First-principles data

PET-OMat-S (machine-learned potential) run on rhombohedral Ag2Ni3P [R-3m] finished: atomic volume = 13.1 Å³/atom